Simulation summary

According to GFN1-xTB (tight binding), ordered Sn0.125Si0.375Ge0.5 (P-43m) (-2% equibiaxial strain in (001)) has a strain energy per atom of 6.507 meV atom⁻¹ and a mean in-plane stress σ_∥ (positive = tensile) of -2.189 GPa. According to DFT (PBE), a sheet of PbCl2 (+1% uniaxial strain along a shortest lattice vector, other dimensions held) has a strain energy per atom of 0.304 meV atom⁻¹ and an in-plane uniaxial stress (+ tensile, − compressive) of 0.173 N/m. According to MACE-MPA-0 (machine-learned potential), TaNb5N6 (Pmm2) (uniaxial [100] strain of +1%) has a strain energy per atom of 1.716 meV atom⁻¹ and a uniaxial stress (+ tensile, − compressive) of 5.031 GPa. According to GFN1-xTB (tight binding), CoNiSi2 (Pmn21) (-1% equibiaxial strain in (100)) has a strain energy per atom of 1.576 meV atom⁻¹ and a mean in-plane stress σ_∥ (positive = tensile) of -1.504 GPa. At the MACE-MPA-0 (machine-learned potential) level, tungstia (P-421m) (uniaxial [110] strain of +1%) shows a strain energy per atom of 0.658 meV atom⁻¹ and a uniaxial stress (+ tensile, − compressive) of 1.508 GPa. At the MEAM (force field) level, hexagonal close-packed aluminium (-2.4% equibiaxial strain in (0001)) shows a strain energy per atom of 9.925 meV atom⁻¹ and a mean in-plane stress σ_∥ (positive = tensile) of -4.213 GPa. At the PET-OMAD-S (machine-learned potential) level, ordered Cd0.125Zn0.875Te (R3m) (+2% equibiaxial strain in (0001)) shows a strain energy per atom of 6.500 meV atom⁻¹ and a mean in-plane stress σ_∥ (positive = tensile) of 1.775 GPa. At the SevenNet-0 (machine-learned potential) level, Ba2ScNbO6 (P4/mmm) (uniaxial [110] strain of +1%) shows a strain energy per atom of 0.963 meV atom⁻¹ and a uniaxial stress (+ tensile, − compressive) of 2.125 GPa. According to DFT (PBE), Cu2Cd3P10 (R3m) (-0.5% uniaxial strain along [1-100]) has a strain energy per atom of 0.183 meV atom⁻¹ and a uniaxial stress (+ tensile, − compressive) of -0.591 GPa. At the DFT (PBE) level, Li2GeO3 (Cmc21) (+0.5% biaxial strain in the (010) plane) shows a strain energy per atom of 0.238 meV atom⁻¹ and a mean in-plane stress σ_∥ (positive = tensile) of 0.693 GPa. According to GFN1-xTB (tight binding), B8N7P (Cm) (-1.6% uniaxial strain along [100]) has a strain energy per atom of 4.072 meV atom⁻¹ and a uniaxial stress (+ tensile, − compressive) of -12.54 GPa. At the PET-OMAD-S+D3(BJ) (machine-learned potential) level, dibismuth tritelluride (R-3m) (-1.5% equibiaxial strain in (0001)) shows a strain energy per atom of 2.144 meV atom⁻¹ and a mean in-plane stress σ_∥ (positive = tensile) of -0.769 GPa. At the PET-MAD-S 1.6 (machine-learned potential) level, ScTaP2 (P-3m1) (+3% equibiaxial strain in (0001)) shows a strain energy per atom of 21.85 meV atom⁻¹ and a mean in-plane stress σ_∥ (positive = tensile) of 6.745 GPa. According to MACE-MPA-0 (machine-learned potential), LaYAl2O6 (I-42m) (-1.2% equibiaxial strain in (001)) has a strain energy per atom of 3.234 meV atom⁻¹ and a mean in-plane stress σ_∥ (positive = tensile) of -4.093 GPa. According to PET-OMat-S (machine-learned potential), TiVW2N2 (C2221) (-3% biaxial strain in the (001) plane) has a strain energy per atom of 27.86 meV atom⁻¹ and a mean in-plane stress σ_∥ (positive = tensile) of -14.05 GPa. At the PET-MAD-S 1.6 (machine-learned potential) level, Ti2CSn MAX phase (sheared by +6.75% between the [0001] and [1-100] axes) shows a strain energy per atom of 18.49 meV atom⁻¹ and a τ_shear of 5.713 GPa. At the PET-OMat-S (machine-learned potential) level, TiIr2NiSi4 (Pm) (sheared by +2.25% between the [100] and [010] axes) shows a strain energy per atom of 0.507 meV atom⁻¹ and a τ_shear of 0.514 GPa. At the PET-OMat-S (machine-learned potential) level, MgZnO2 (P3m1) (-3.6% biaxial strain in the (0001) plane, other dimensions held) shows a strain energy per atom of 31.06 meV atom⁻¹ and a mean in-plane stress σ_∥ (positive = tensile) of -11.99 GPa. At the PET-OMAD-S (machine-learned potential) level, copper aluminium ditelluride (P3m1) (-3% equibiaxial strain in (0001)) shows a strain energy per atom of 17.60 meV atom⁻¹ and a mean in-plane stress σ_∥ (positive = tensile) of -3.351 GPa. At the DFT (PBE) level, ordered PbS0.5Se0.5 (P4/mmm) (+1.2% equibiaxial strain in (001)) shows a strain energy per atom of 3.075 meV atom⁻¹ and a mean in-plane stress σ_∥ (positive = tensile) of 1.429 GPa. According to PET-OMAD-S+D3(BJ) (machine-learned potential), ordered MoS1.5Se0.5 (P3m1) (+3% equibiaxial strain in (0001)) has a strain energy per atom of 24.87 meV atom⁻¹ and a mean in-plane stress σ_∥ (positive = tensile) of 7.585 GPa. At the GFN1-xTB (tight binding) level, ordered Ga0.75Al0.25P (Cm) (-1.5% equibiaxial strain in (001)) shows a strain energy per atom of 4.097 meV atom⁻¹ and a mean in-plane stress σ_∥ (positive = tensile) of -2.018 GPa. According to DFT (PBE), In2Ga3N2As3 (Imm2) (uniaxial [100] strain of +1%) has a strain energy per atom of 0.654 meV atom⁻¹ and a uniaxial stress (+ tensile, − compressive) of 1.004 GPa. At the PET-MAD-S 1.6 (machine-learned potential) level, rhombohedral BiAlO3 (R3c) (+2.4% uniaxial strain along [0001]) shows a strain energy per atom of 4.475 meV atom⁻¹ and a uniaxial stress (+ tensile, − compressive) of 5.337 GPa.